First-principles data

According to r2SCAN+D3(BJ), Ga4TeSe2S (P3m1) (P3m1 order with 12% unlike pairs) (remark: doubtful: it includes the strain energy of another functional's geometry) has a relative energy taking the P3m1 atomic ordering with 25% unlike-species pairs as zero of 0.054 meV per atom.